DFT results

## MnP-type NiSi with Cl substituted on Si sites at the (011) twin boundary, ground-state solute position, one solute per 0.66 nm² of boundary
DFT (r2SCAN) results
nearest Ni neighbor distance of the Cl solute: 2.26 Å
nearest Si neighbor distance of the Cl solute: 2.88 Å
Bader partial charge of the Cl impurity atom: -0.58 e
Voronoi volume VV of solute Cl: 13.8 Å³